| Crystal | Space group | Theory | Remark | Result |
|---|---|---|---|---|
| V4MnRu | P4/mmm | r²SCAN | - | V–Mn nearest-neighbor distance 2.56 Å; V–V nearest-neighbor distance 2.57 Å; V–Ru nearest-neighbor distance 2.59 Å |
| La2PdCu3 | Pmm2 | r²SCAN | - | interband contribution to ε2 at 0.5 eV 49; interband contribution to ε2 at 0.75 eV 46; interband contribution to ε2 at 1 eV 41; interband contribution to ε2 at 1.25 eV 32; interband contribution to ε2 at 1.5 eV 19; interband contribution to ε2 at 2 eV 8.4 |
| BaIn2Sn8 | C2/m | r²SCAN | - | volume-normalized absorption cross section of a small nanosphere in water (400–700 nm) 9.3 μm²/μm³; volume-normalized absorption cross section of a small nanosphere in water (700–1350 nm) 2.5 μm²/μm³ |
| YInSe2 | R-3m | r2SCAN+rVV10 | - | effective mass of electrons in the (001) plane 0.50 mₑ; conduction-band effective mass along c 6.4 mₑ |
| Ni3Pt2 | I4/mmm | r²SCAN | - | saturation magnetization 0.54 T; Fermi-level spin polarization -67 % |
| MnPdAuAl | F-43m | r²SCAN | - | average Bader volume of Mn 10.8 Å³; average Bader volume of Pd 19.7 Å³; average Bader volume of Au 23.3 Å³; average Bader volume of Al 7.5 Å³ |
| Pd9SnBi2 | P4/mmm | r²SCAN | - | ΔHf -0.31 eV atom⁻¹ |
| Y6SbP2S3 | C2/m | r²SCAN | - | 4d orbital population per Y atom (occupied states) 2.1; 5s orbital population per Sb atom (occupied states) 1.4; centroid of the occupied Sb 5s PDOS (EF = 0) -9.94 eV; 5p orbital population per Sb atom (occupied states) 3.9; centroid of the occupied Sb 5p PDOS (EF = 0) -2.89 eV; 3p orbital population per P atom (occupied states) 4.0 |
| TiAu3Al2 | P63/mmc | r²SCAN | - | (ρλ)_max (worst transport axis) 29.0 ×10⁻¹⁶ Ω m² |
| Ba2Bi2Se5 | Ima2 | r2SCAN+rVV10 | - | average Bader volume of Ba 29.0 Å³; average Bader volume of Bi 28.0 Å³; average Bader volume of Se 39.4 Å³ |
| alpha-Hf2O(PO4)2 | C2/m | r2SCAN shifted to the HSE06 gap | - | energy at which direct absorption first reaches 1 per micrometre 7.06 eV; computed optical absorption onset relative to Eg 0.28 eV; energy at which direct absorption first reaches 10 per micrometre 7.21 eV; direct optical absorption coefficient α at λ = 589 nm 0.00 per μm; ideal solar cell efficiency for a 0.5 μm thick absorber with direct absorption only 0.0 % |
| Ca2GaIrO6 | C2/m | r²SCAN | - | conduction-band effective mass 13° off the bc-plane normal 3.2 mₑ; me* (13° from [001]) 4.6 mₑ; electron effective mass along [010] 5.0 mₑ |
| Ba6RhPd2Au | R3 | r²SCAN | - | logarithmic volume derivative of the magnetic moment -3.09; hydrostatic bulk modulus 21.0 GPa |
| Mg2Ir5GeB2 | P4/mbm | r²SCAN | - | CIE L* 73; CIELAB a* (+ red, − green) 0.00; yellowness (b*) -2; C* (CIELAB color) 2 |
| Y4CoAu3 | P4/mmm | r²SCAN | - | yttrium 4d density of states at the Fermi energy per eV per yttrium atom 0.61; cobalt 3d density of states at the Fermi energy per eV per cobalt atom 0.29; gold 5d density of states at the Fermi energy per eV per gold atom 0.078 |
| TiIn | P4/mmm | r²SCAN | metallic, and in good metals electrons carry most of the heat | electron thermal conductivity ke at 300 K (WF law) 45 W m⁻¹ K⁻¹; K/G 1.65; speed of sound (longitudinal) 4.94 km/s; S-wave velocity VS 2.86 km/s; vm 3.18 km/s; Debye temp. 352 K; κph,min 0.82 W m⁻¹ K⁻¹ |